Simulation summary

InGaZnO4 (amorphous, low density, 4.75 g/cm³), Ga atom (neighbours O at 1.81, 1.82 and 1.87 Å; nearest metal In at 2.81 Å; 1.85 Å from the defect) with the most spin in its sphere at an O vacancy (charge +1; the missing O was bonded to 2 In and 1 Ga; nearest metals Ga at 1.8 Å, In at 2.1 Å, Zn at 3.3 Å, In at 3.5 Å and In at 3.7 Å) by r2SCAN (remark: not checked against measurements; a learned potential made the glass; this method's Ga and In couplings were 30 to 70% too small in two measured radicals; the isotropic part lacks core polarization; this form is never the stable one in HSE06) → a_iso for ⁶⁹Ga 1013 MHz, smallest-magnitude principal value of the ⁶⁹Ga hyperfine tensor 959 MHz, ⁶⁹Ga HFC tensor principal value of intermediate magnitude 961 MHz, principal value of A(⁶⁹Ga) with the largest magnitude 1121 MHz
bare Cu(111) surface, reaction HfCl4 → HfCl3* + Cl* at a full inhibitor layer of 1,2,4-triazole (bound by triazole → C2H2N3* + ½ H2; 5.4 per nm²), less one molecule per cell,, supercell area of 1.48 nm² by r2SCAN+rVV10 (remark: the inhibitors move aside, over an unknown barrier) → reacting Hf-Cl distance at the transition state 3.18 Å, reacting Cl-Cu distance at the transition state 2.58 Å
reaction Ti(N(CH3)2)(Cp)* → Ti(Cp)* + N(CH3)2* on Si/Ti-terminated C54-TiSi2(131) (axes a < b < c) by rev-vdW-DF2 (remark: this method missed its lab check) → activation energy from the adsorbed reactant 1.36 eV
Si(111), with one OH on each top Si atom, reaction O-H* + SiMe3(NMe2) → O-SiMe3* + HNMe2 (first ligand exchange), surface supercell of 1.15 nm² by ωB97M-V//r2SCAN+rVV10 (remark: not checked against measurements) → binding energy before reaction (negative if bound) -0.71 eV, E_rxn (separated products vs. separated reactants) -0.89 eV, reaction energy from separated reactants to adsorbed products, before desorption -1.30 eV, desorption energy of the volatile product 0.42 eV
I2 intrinsic stacking fault on (0001) in a random hcp Ru0.917Ti0.083 alloy, in the absence of segregation by PBEsol on r2SCAN geometries (remark: the same calculation in r2SCAN missed its lab check) → stacking fault energy 506 mJ/m²
N DB with three Al back bonds near the Al2O3/(0001) Al0.25Ga0.75N interface, 1.1 Å into the Al0.25Ga0.75N from interface 2, the N face, (000-1), of Al0.25Ga0.75N against Al2O3, total charge 0, reaction: N• + H2 → N-H + H by r2SCAN+rVV10 (remark: one path at one site in one model; the H2 is bound to the site; the released atom ends up bonded, not free; not checked against measurements) → energy of the final state with respect to the neutral dangling bond plus free H2 -0.28 eV, reaction energy from isolated reactants to isolated products -0.16 eV
C54 TiSi2(001) / 7 atomic planes of Ti-terminated rock-salt TiN(111) / C54 TiSi2(001) junction, bottom crystal first, 3:7:3 matched surface cells, up to 3% strain, close-packed rows rotated 18° in the second crystal and 18° from those in the third, indexed with a < b < c by r2SCAN + Landauer transport (remark: this method missed its lab check on sharp joins of pure metals; an idealized interface) → resistance-area product 3.14 fΩ m², mean probability of electron backscattering at the interface 63.1 %, area-normalized Landauer conductance 0.2007 ×10¹⁵ S/m²
a free-standing (100) film of 5 cation layers cut from polar orthorhombic (Pmn21) HfO2, indexed on a 3.4 × 5.1 × 3.8 Å cell, bare by HSE06 on r2SCAN+rVV10 geometries (remark: this method missed its lab check; the k-mesh can miss a band edge) → IE from the bulk valence band edge (two-face mean) 6.29 eV
Si44N62H26 model of a-SiN:H with 20% hydrogen content, reaction Si-N + HF → Si-F + H-N of one molecule with one Si-N bond, bond selected as typical, Si–N distance 1.8 Å, first shell of 4 N for the attacked Si and 3 Si for the leaving N, Si–N–Si angles involving the bond 113°, 140° by r2SCAN+rVV10 (remark: the glass is a bond-switching model) → ZPE correction to the energy of the unreacted molecule next to the bond (relative to the free gas and bare glass) 0.07 eV
bare Ru(0001) surface, reaction RuCpEt(CO)2 → C9H9O2Ru* + H* (by C-H scission; RuCpEt(CO)2 = dicarbonyl(cyclopentadienyl)(ethyl)ruthenium), supercell area of 1.01 nm² by rev-vdW-DF2//r2SCAN+rVV10 (remark: not checked against measurements) → reaction energy with the products still adsorbed, referenced to the separated reactants -3.07 eV
ionizing collision of an electron with a free ReO2H molecule producing ReO2 + H⁺ + 2e by CCSD(T)//ωB97X-D3(BJ) (remark: not checked against measurements; a ground state's spin is unsure) → thermochemical threshold E_th(0 K) 16.86 eV
substitutional In impurity at a lattice site 4.4 Å beneath the (110) surface of Mo by rev-vdW-DF2 → perpendicular height of indium measured from the outermost atoms of the clean surface -4.36 Å, deviation of the indium atom from the regular lattice position 0.01 Å, closest indium–molybdenum contact distance 2.80 Å, Bader charge on In -0.06 e, largest atomic displacement in the host lattice 0.10 Å
gas-phase reaction Zr(MeCp)(OiPr)3 → Zr(MeCp)(OH)(OiPr)2 + propene by PBE0-D3(BJ) (remark: not checked against measurements) → Δ‡H at 298 K (one step) 258.2 kJ mol⁻¹, ΔS^‡ for one step at 298 K, 1 bar 7 J/(mol K)
wurtzite InN [P63mc], O on N's site, charge +1, no free-carrier scattering, 1e20 defects/cm³, averaged over directions by HSE06 (partly with r2SCAN force constants) + T-matrix and Boltzmann transport (remark: the same calculation in r2SCAN missed its lab check on dopants that give free carriers; the defect's scattering is probably a little low) → lattice thermal conductivity at 300 K with a boundary scattering length of 20 nm 12.1 W/(m·K), lattice thermal conductivity at 300 K with a boundary scattering length of 100 nm 32.0 W/(m·K), lattice thermal conductivity at 300 K with a boundary scattering length of 1000 nm 69.5 W/(m·K)
In-Ga-Zn oxide (amorphous, 5:1:6 metal atomic ratio), O atom (neighbours Zn at 1.89 Å (which has 4 O), Zn at 1.91 Å (4 O), Zn at 2.07 Å (3 O), In at 2.21 Å (7 O); 2.88 Å from the defect) at an O vacancy (charge 0; the missing O was bonded to 1 In and 3 Zn; nearest metals In at 1.5 Å, Zn at 1.5 Å, Zn at 2.4 Å, Zn at 2.9 Å and In at 3.5 Å) by r2SCAN ΔSCF (remark: not checked against measurements; a learned potential made the glass; it may ionize in a larger cell) → O 1s BE shift vs. mean O BE of the defect-free film 0.05 eV
gaseous TiCl3(OAc) by PBE0-D3(BJ) → shortest Ti-Cl bond in the coordination sphere of the central atom 2.173 Å, longest center-to-ligand Ti-Cl distance 2.191 Å, shortest Ti-O bond in the coordination sphere of the central atom 2.000 Å, longest center-to-ligand Ti-O distance 2.093 Å, partial charge on the central Ti from IAO population analysis 1.31 e, central-atom Ti charge from Bader charge analysis 2.17 e
amorphous Al2O3 with 7.2 OH per nm², N atom (in C10H31N5Ta; bonded to H, 2 C and Ta; donating an H bond to O) of reacted Ta(NMe2)5 (turned into C10H31N5Ta (with H from the slab, on O)), coverage 0.45 per nm² by r2SCAN+rVV10 (remark: one small patch, and a learned potential made the glass; the surface is metastable, as it has a lower form; other products may be lower) → bond distance R(N–H) 1.03 Å, bond distance R(N–C) 1.48 Å, bond distance R(N–Ta) 2.32 Å, H···O hydrogen-bond length (as donor) 1.89 Å, perpendicular height above the outermost heavy atom of the adsorbate-free substrate 0.8 Å
amorphous phase of Si3N4, reaction Si-N + NH3 → Si-NH2 + H-N of one molecule with one Si-N bond, bond selected as typical, Si–N distance 1.84 Å, first shell of 4 N for the attacked Si and 3 Si for the leaving N, Si–N–Si angles involving the bond 102°, 118° by r2SCAN+rVV10 (remark: this method missed its lab check on reaction energies; a learned potential made the glass; other bonds change too) → ΔG of reaction at 25 °C, 1 bar per gas 2.13 eV, ΔG of reaction at 400 °C, 1 bar per gas 2.85 eV, ΔG of reaction at 900 °C, 1 bar per gas 3.78 eV
rutile SnO2 [P4_2/mnm, tetragonal], W at the Sn position (W(Sn)), charge state +2, free-carrier scattering neglected, defect concentration 1 × 10²⁰ cm⁻³, directionally averaged by HSE06 (partly with r2SCAN force constants) + T-matrix and Boltzmann transport (remark: the same calculation in r2SCAN missed its lab check on dopants that give free carriers; the change in the bonds probably reaches beyond the atoms calculated) → κ_L (300 K, defect mass perturbation only) 42.6 W/(m·K)
gaseous Rh(MeCp)(CO), name: carbonyl(methylcyclopentadienyl)rhodium by r2SCAN-D4//ωB97X-D3(BJ) (remark: a ground state's spin is unsure) → singlet-to-triplet electronic energy change 0.02 eV
pair of neutral Ag and Tl atoms in vacuum, lowest state identified, atoms colliding head-on, vs. initial relative kinetic energy by scalar-relativistic LDA (remark: not checked against measurements) → internuclear separation at closest approach for E = 300 eV 1.012 Å, internuclear separation at closest approach for E = 1000 eV 0.758 Å, internuclear separation at closest approach for E = 3000 eV 0.557 Å
polar orthorhombic ZrO2 (space group Pca2_1) with 3.12% of the cations replaced by Lu and 3.12% by Ta, cell and ions relaxed to zero stress, single Zr30LuTaO64 SQS cell by HSE06 (remark: not checked against measurements) → bulk modulus K (VRH) 205 GPa, G_H 108 GPa
α-quartz SiO2 [P3_221, trigonal], C interstitial (C(i)), energetically preferred configuration in each charge state by HSE06 (remark: the supercell may bias an open shell's anisotropy; not checked against measurements) → lowest principal elastic dipole moment at charge -1 and E_F = E_v (positive sign: defect expands the lattice) -6.8 eV, intermediate principal value of the elastic dipole tensor (positive = expansive) for charge state -1, Fermi level at the VBM 2.5 eV, highest elastic dipole principal value for the defect with charge -1, Fermi level at the top of the valence band (expansion positive) 6.6 eV
monoclinic (P21/c) ZrO2 with Zn on 3.12% of the cation sites and compensating vacancies on 1.56% of the O sites, clamped to the polar phase's (001) plane at -2% biaxial strain, in its own lowest orientation, one quasi-random Zr31ZnO63 cell by r2SCAN+rVV10 → effective coordination number (ECN) of Zn 5.5, average bond length of Zn 2.102 Å, effective coordination number (ECN) of Zr 6.6, average bond length of Zr 2.120 Å, effective coordination number (ECN) of O 3.4, average bond length of O 2.119 Å